r2SCAN+rVV10 run on CH4S (C2/c) finished: volume = 11.0 A^3/atom
r2SCAN meta-GGA run on CoNi6W (Fmmm) finished: volume = 11.1 A^3/atom
r2SCAN+U run on CaF6FeTl2 (I4/mmm) finished: volume = 16.0 A^3/atom
r2SCAN meta-GGA run on Ag2Pd6Pt (C2/m) finished: volume = 15.4 A^3/atom
r2SCAN meta-GGA run on AlCo6Mn5 (Cmmm) finished: volume = 11.4 A^3/atom
r2SCAN meta-GGA run on NiRh2Zr (P4/mmm) finished: volume = 14.5 A^3/atom
r2SCAN meta-GGA run on Sc3HfNi2 (Pmc21) finished: volume = 18.4 A^3/atom
r2SCAN meta-GGA run on Li3O6SbZn2 (C2/m) finished: volume = 9.6 A^3/atom